DFT results

- Ni(CH2CHCH2) adsorbed on Si-terminated NiSi2(111) precovered with 15.6 Ni per nm², 1.15 nm² cell: r2SCAN+rVV10//rev-vdW-DF2 (remark: the same calculation in rev-vdW-DF2 missed its lab check on clean surfaces) formation energy referenced to solid Ni and gas-phase CH4 and H2 2.66 eV, change in adsorption energy relative to the clean surface (positive = weaker binding) 0.84 eV
- interstitial Ti in a-SiOₓ with stoichiometry parameter x = 1.5, charge 0, mean over cells' lowest sites: HSE06 on r2SCAN geometries (remark: not checked against measurements; the glass is a bond-switching model; the glass settled further in some cells) E_sol (ref. free Ti atom) -2.51 eV
- ordered Hf0.5Zr0.5O2 in Pc, Al-W pair (Al_Zr–W_Hf), an ordered alloy, in its lowest form at each charge: HSE06 (remark: the supercell may bias an open shell's anisotropy; its two charges lie on unlike sites or axes; it may have changed its form; not checked against measurements) CTL (+1/0) referenced to the valence band edge, cell volume changed hydrostatically by +1.5% 3.411 eV
- cubic ordered AlSb0.75As0.25 in P-43m, K interstitial (K_i), an ordered alloy: HSE06 (remark: a lower state may be missing; this method missed its lab check) maximum stable charge state 1 e, minimum stable charge state 0.00 e
- F-transfer step from adsorbed BF3 to the Rh(100) surface, BF3* → BF2* + F*: RPBE//rev-vdW-DF2 (remark: not checked against measurements) reaction energy with each species adsorbed separately 0.88 eV
- amorphous InGaZnO4, Ga atom (bonded to 4 O; 3.26 Å from the defect) at interstitial H (charge -1; as H on metal; nearest metals Ga at 1.7 Å, Zn at 1.7 Å, Zn at 2.7 Å, Ga at 3.3 Å and Ga at 3.3 Å): r2SCAN (remark: such values missed their lab check; a learned potential made the glass; usually not the lowest form at this charge; includes a lasting rearrangement of the glass) C_Q (e²qQ/h) of ⁷¹Ga 10.0 MHz, quadrupolar asymmetry parameter ηQ 0.73
- amorphous indium gallium zinc oxide with an atomic ratio of In:Ga:Zn = 3:1:1, In atom (bonded to 5 O at 2.00 to 2.25 Å), defect-free, quenched sample 7: r2SCAN with semicore states (remark: such values missed their lab check, which had only other elements; a learned potential made the glass) ¹¹⁵In NQCC (C_Q) -251 MHz
- ZnTe in F-43m, Si on Zn's site, neutral, Si relaxed off the site, like an interstitial beside a vacancy: PBEsol (partly with r2SCAN force constants) + T-matrix and Boltzmann transport (remark: the same calculation in r2SCAN missed its lab check) lattice thermal conductivity (LTC) with 1 × 10^17 defects/cm^3 at T = 300 K 21.6 W/(m·K), κ_lat(300 K) at a defect concentration of 1×10¹⁸ cm⁻³ 21.2 W/(m·K), phonon thermal conductivity at 300 K and a defect density of 1 × 10¹⁹ cm⁻³ 18.6 W/(m·K), lattice thermal conductivity at 300 K for a defect concentration of 1 × 10²⁰ cm⁻³ 10.2 W/(m·K), κL at 300 K with 1 × 10²¹ defects/cm³ 3.68 W/(m·K)
- Si-alloyed polar Pca2₁ Hf0.75Zr0.25O2 with Si on 3.12% of cation sites, stress-free, one quasi-random Hf23Zr8SiO64 cell: HSE06 average low-frequency dielectric constant at constant strain 22.7, static dielectric constant along the long a axis at fixed strain 19.2, εb at fixed strain (static) 25.1, clamped static relative permittivity along the polar axis c 23.9
- monoclinic zirconium(IV) oxide in P21/c, Hf interstitial migration, path: the lowest for long-range travel along one line, charge +2: HSE06 (remark: a rival form or path lies close; not checked against measurements) ΔVm (> 0 if the migration barrier rises under compression) 5.8 Å³, biaxial strain sensitivity of the activation energy for migration, (001) plane, tension positive -56 meV/%, strain sensitivity of the diffusion (migration) barrier, ∂Em/∂ε, uniaxial stress along [100], tension positive 73 meV/%
- rutile tin(IV) oxide, Ga-In pair (Ga_Sn–In_Sn), charge -1, spin 1/2, about Cs symmetry, nucleus: Ga with 6 O at 1.91 to 2.13 Å, part of the defect, 2.13 Å from the atom with the most spin: r2SCAN on HSE06 geometries (remark: the isotropic part lacks core polarization; in a test radical the isotropic part was over 25% off the all-electron value) ⁶⁹Ga isotropic hyperfine coupling -39.9 MHz, axial hyperfine coupling constant b of ⁶⁹Ga (with A∥ = a + 2b) 0.45 MHz
- strained Si(001)-2x1:H (+1.5% in-plane, negative for compression), neutral Te atom on Si's site, 2.44 nm² cell: HSE06-D3(BJ)//r2SCAN+rVV10 (remark: r2SCAN+rVV10 missed its lab check; its electronic state is in doubt) 9th-layer-to-top-layer segregation energy with that site's H lost as gas-phase ½ H2, negative meaning favourable -1.54 eV
- HfO2/SiO2 on Si(001), O vacancy (charge +2; 0.1 Å into the amorphous SiO2 from the SiO2/HfO2 interface nearest the channel's upper face; nearest its centre are O at 1.7 Å, O at 2.3 Å and Hf at 2.3 Å) in a stack: PBEsol on HSE06 geometries (remark: atoms' shifts narrowly missed their lab check; one small model of the interface; includes a wider rearrangement of the stack) initial-state shift in the 1s binding energy of one oxygen atom caused by the defect centered 1.7 Å away 0.22 eV, initial-state shift in the 1s binding energy of one oxygen atom caused by the defect centered 2.3 Å away 0.91 eV, initial-state shift in the 4f binding energy of one hafnium atom caused by the defect centered 2.3 Å away 0.66 eV, initial-state shift in the 4f binding energy of one hafnium atom caused by the defect centered 2.6 Å away 0.26 eV, defect-induced ΔEB(O 1s) (initial state, one atom 2.7 Å from the defect center, lower of 2 distinct values there) 0.77 eV, defect-induced O 1s core-level binding energy shift (initial-state approximation, single atom at 2.7 Å from the defect centre, higher-valued of 2 groups there) 0.98 eV
- pristine Ru(0001), band of the bend of SiH bonded to three Ru (the lower in wavenumber of 2 such; one mode per cell) at the reacting site after the step SiH3(NiPr2) → SiH3* + NiPr2*, 1.0 nm² cell: rev-vdW-DF2 (remark: not checked against measurements; the product may have lower forms) IR intensity per cell with the field normal to the surface 2.1 km/mol
- amorphous In-Ga-Zn oxide (In:Ga:Zn = 1:3:6), O atom (bonded to 1 Ga and 2 Zn; 3.01 Å from the defect) (the lower in shift of 2 such) at an O vacancy holding one H (charge -1; as H on metal; the missing O was bonded to 1 Ga and 2 Zn; nearest metals Ga at 1.8 Å, Zn at 1.9 Å, Zn at 2.5 Å, Ga at 2.9 Å and Zn at 3.4 Å): r2SCAN (remark: not checked against measurements; a learned potential made the glass; it may ionize in a larger cell; metals trap two of the electrons, and in HSE06 such forms are almost never as stable as charge +1; without the cell's charged background, about 0.2 eV higher per unit of positive charge; with the core hole its sign may differ) initial-state oxygen 1s core-electron binding energy minus its mean value in the film without defects -0.37 eV, initial-state contribution to the O 1s binding energy shift, referenced to the same atom with no defect present 0.07 eV
- amorphous indium gallium zinc oxide with an atomic ratio of In:Ga:Zn = 4:1:1, 102 O atoms, defect-free, quenched sample 5: r2SCAN with semicore states (remark: such values missed their lab check; a learned potential made the glass) mean absolute ¹⁷O quadrupolar coupling constant C_Q over all sites 3.15 MHz, mean oxygen-17 quadrupolar coupling magnitude C_Q for the 37 atoms with 3 metal nearest neighbours 4.57 MHz, mean oxygen-17 quadrupolar coupling magnitude C_Q for the 61 atoms with 4 metal nearest neighbours 2.38 MHz, mean oxygen-17 quadrupolar coupling magnitude C_Q for the 4 atoms with 5 metal nearest neighbours 1.67 MHz
- clean Ge(001)-(2×1), neutral Te atom on Ge's site, 1.28 nm² cell: RPBE//r2SCAN+rVV10 (remark: r2SCAN+rVV10 missed its lab check; its electronic state is in doubt; may include the trapping of the dopant's carrier) segregation energy from the ninth to the third atomic layer (between the dimer rows), negative if favourable -0.69 eV
- CoSi2 in Fm-3m, cleavage through a sheet of As on Si sites in the (111) plane, fluorite-type structure, 2.05 As per nm² or 1 per 4 primitive cells of the plane, neutral cell, cut between atomic planes 1.53 Å apart, with Si outermost on both sides: r2SCAN+rVV10 on r2SCAN geometries (remark: not checked against measurements) change in relaxed work of separation per As atom (bulk-to-surface segregation energy, negative if embrittling) -1.37 eV, relative change in relaxed work of separation with respect to the pure crystal -11.7 %, Griffith work of fracture after relaxation (both fracture surfaces together) 3.39 J m⁻²
- gas-phase silylation Co(tmeda)Cl2 + SiHCl3 → Co(SiCl3)(tmeda)Cl + HCl, tmeda: tetramethylethylenediamine: PBE0-D3(BJ)//ωB97X-D3(BJ) (remark: not checked against measurements) quartet-path enthalpy barrier at 298 K measured from the separated reactants 136.4 kJ mol⁻¹
- amorphous indium-zinc oxide (1:2 In:Zn), O atom (bonded to 2 In and 2 Zn; 3.11 Å from the defect) at an O vacancy (charge +2; the missing O was bonded to 2 In and 1 Zn; nearest metals In at 2.1 Å, Zn at 2.2 Å, In at 2.3 Å, Zn at 2.6 Å and Zn at 3.2 Å): r2SCAN (remark: not checked against measurements; a learned potential made the glass; without the cell's charged background, about 0.2 eV higher per unit of positive charge; with the core hole its sign may differ) initial-state oxygen 1s core-electron binding energy minus its mean value in the film without defects 0.24 eV, initial-state contribution to the O 1s binding energy shift, referenced to the same atom with no defect present 0.12 eV
- wurtzite GaN in P63mc, Ca on Ga's site next to F on N's site, charge +1, Cs symmetry, local vibrational mode: the only one, mainly a stretch of Ca-F, in a phonon gap: HSE06 at r2SCAN's lattice (remark: its lab check passed, but had no case like this) wave number within the harmonic approximation 407 cm-1
- La on Si's site with added H near the interface of nitrided SiO2 on the polar faces of 4H-SiC, 2.9 Å into the 4H-SiC from interface 1, the Si face, (0001), of 4H-SiC against nitrided SiO2: HSE06 (remark: one site in one model; a broken-symmetry spin state) spin-only total magnetic moment of the supercell, charge state +2 0.00 Bohr magnetons, maximum on-site spin moment from Hirshfeld partitioning, on C, charge state +2 0.47 Bohr magnetons
- polar orthorhombic ZrO2 (space group Pca2_1) with 3.12% of the cations replaced by Al and 1.56% of the anions replaced by Cl, stress-free, one quasi-random Zr31AlO63Cl cell, uniform polarization reversal with the polar and spacer layers swapping roles: r2SCAN (remark: the same calculation in r2SCAN+rVV10 missed its lab check; real films switch at far lower fields) intrinsic Ec from the steepest slope of the path (forward) 9.1 MV/cm, ideal coercive field from the steepest point of the switching energy profile, backward 4.9 MV/cm
- γ-polytype InSe (R3m) where Cd occupies 6.25% of the In sites, dopant density 1.1 × 10²¹ cm⁻³, bulk layered crystal, periodic array of neutral dopants, site beside 3 Se and 1 In (in its layer's lower half, along z), at the undoped r2SCAN+rVV10 lattice, site symmetry 3m, no spin-orbit coupling: HSE06 on r2SCAN+rVV10 geometries (remark: not checked against measurements; another form is close in energy, and other methods may prefer it; unreliable, as the coarse k-mesh may polarize the carriers falsely) energy of the minority-spin valence band edge relative to the majority-spin edge 0.277 eV, CBM exchange splitting ΔEex (minority − majority) 0.023 eV